Calculated properties

Q: What does LDA on r²SCAN+rVV10 geometries give for a short-circuited Pt(111)/wurtzite AlN(0001)/Pt(111) capacitor (8 cation planes thick, fcc Pt strained to fit the film, single domain, with 1/3 F added for each outermost cation at its top interface) (remark: not checked against measurements; an electrode reconstructed; an interface reacted; such voltages were far off in lab checks, mostly with the wrong sign)?
A: The built-in voltage (top electron barrier minus bottom, at zero displacement field) is -0.49 V.

Task: estimate the r²SCAN+rVV10 result for ferroelectric orthorhombic (Pca2_1) Hf0.5Zr0.5O2(001) sandwiched between short-circuited Si-terminated CoSi2(001) electrodes (8 cation planes thick, ordered alloy, fluorite-type CoSi2 strained to fit the film, abrupt single-domain model, polarization counted from cubic fluorite, with 1/2 O added for each outermost cation at its top interface) (remark: not checked against measurements; the electrode is strained by up to 5.1%; such voltages were far off in lab checks, mostly with the wrong sign).
Answer: built-in voltage (top electron barrier minus bottom, at zero displacement field) 0.27 V

Task: estimate the RPBE on r²SCAN+rVV10 geometries result for the short-circuited TiN(111)/Pca2_1-Hf0.5Zr0.5O2(001)/TiN(111) heterostructure with each electrode terminated by its Ti plane (8 cation planes thick, ordered alloy, rock-salt TiN strained to fit the film, abrupt single-domain model, polarization counted from cubic fluorite, with La in place of all the outermost cations and 1/2 O removed for each outermost cation at its top interface) (remark: not checked against measurements; sensitive to spin; such voltages were far off in lab checks, mostly with the wrong sign).
Answer: built-in voltage (top electron barrier minus bottom, at zero displacement field) 0.85 V

Task: estimate the LDA on r²SCAN+rVV10 geometries result for the short-circuited RuO2(100)/Pca2_1-Hf0.5Zr0.5O2(001)/RuO2(100) heterostructure with each electrode terminated by its O plane (8 cation planes thick, ordered alloy, rutile RuO2 strained to fit the film, abrupt single-domain model, polarization counted from cubic fluorite, with 1/2 O removed and 1/2 N added for each outermost cation at its top interface) (remark: not checked against measurements; an electrode reconstructed; sensitive to spin; such voltages were far off in lab checks, mostly with the wrong sign).
Answer: built-in voltage (top electron barrier minus bottom, at zero displacement field) -0.67 V